DFT results

DFT (PBE) run on CuAlAsBr [No. 24] finished: shear sound speed (polycrystalline) = 1.847 km s⁻¹, elastic Debye temperature θD = 207.5 K